Computed values

DFT-LDA predicts that a (11-20)-oriented Hg2STe surface [R3m, no. 160] (4.4 Å thick film) has a theoretical energy gap of 1.38 eV.
optB86b-vdW gives Y2SeTe2 [Amm2, no. 38] a volume of 35.3 Å3/atom.